At the rMS-RPBEl level, the (001) surface of MnFe4 (space group Fmmm) (9.9 Å film) shows a net moment of 2.1 μB/atom. At the WC level, the MoFe4(001) surface (space group I4/mmm, tetragonal) (14.5 Å slab) shows a net moment of 1.9 μB/atom. At the r2SCAN meta-GGA level, TiTaVNbO8 (space group Pmm2, orthorhombic) shows a net moment of 0.2 μB/atom. At the HSE06 hybrid DFT level, Co2PtRh12 (space group I4/m, tetragonal) shows a net moment of 0.5 μB/atom. According to DFT (PBEsol), the (10-10) surface of NbMoCo4 (space group P-3m1) (4.0 Å film) (remark: doubtful) has a net moment of 0.4 μB/atom. According to PBEsol+SOC, the PuRu(110) surface (space group Pm-3m, cubic) (9.4 Å slab) (remark: doubtful) has a net moment of 2.0 μB/atom. At the r2SCAN meta-GGA level, the Co5Ni(10-10) surface (space group P-62m, hexagonal) (3.7 Å slab) shows a net moment of 1.8 μB/atom. At the r2SCAN meta-GGA level, MnNi5Zn6 (space group Immm, orthorhombic) shows a net moment of 0.3 μB/atom. At the DFT (PBEsol) level, the EuAuAs(11-20) surface (space group P63/mmc, hexagonal) (4.4 Å slab) shows a net moment of 2.3 μB/atom. At the HSE12 level, the (001) surface plane of chromium antimony trisulfide (CrSbS3) (space group Pnma, orthorhombic) (12.5 Å slab) shows a net moment of 0.6 μB/atom. At the HSE06 hybrid DFT level, MnPdNi (space group P-6m2) shows a net moment of 1.8 μB/atom. According to HSE06 hybrid DFT, NpIr2Si2 (space group P4/nmm, tetragonal) (remark: not the ground state) has a net moment of 0.8 μB/atom. At the HSE06 hybrid DFT level, Co2AgAl (space group P3m1, trigonal) shows a net moment of 1.0 μB/atom. According to HSE12s, the RuCo2Ni2(001) surface (space group C2/m, monoclinic) (10.6 Å slab) (remark: doubtful: the cells may be in different spin or electronic states, so their differences needn't come from the stated change) has a net moment of 1.6 μB/atom. At the optB88-vdW level, the CoAg2Al2(110) surface (space group I4mm, tetragonal) (14.6 Å slab) shows a net moment of 0.1 μB/atom. According to GAM, the K2MnHgCl6(110) surface (space group P-1, triclinic) (7.2 Å slab) (remark: not the ground state) has a net moment of 0.5 μB/atom. According to TASK, BaCrS2 (space group P4/nmm, tetragonal) has a net moment of 1.0 μB/atom. According to DFT-LDA, the MnAg3S4(100) surface (space group I-42m, tetragonal) (5.6 Å slab) has a net moment of 0.2 μB/atom. According to r2SCAN+D3(BJ), V2Sn2S5Se3 (space group Cm) has a net moment of 0.2 μB/atom. According to r2SCAN meta-GGA, the (110) surface of Fe3Pd5 (space group P4/mmm) (9.6 Å film) has a net moment of 1.4 μB/atom. At the DFT (PBEsol) level, EuFCl (space group P4/nmm) shows a net moment of 2.3 μB/atom. According to DFT (PBEsol), Mg4HfZrFe2Rh8 (space group I4/mmm, tetragonal) has a net moment of 0.5 μB/atom. According to HSE06 hybrid DFT, MgPt4Ni4 (space group I4/mmm, tetragonal) has a net moment of 0.5 μB/atom. At the r2SCAN+rVV10 level, Cr2Se2ClI (space group Pmm2, orthorhombic) shows a net moment of 1.0 μB/atom.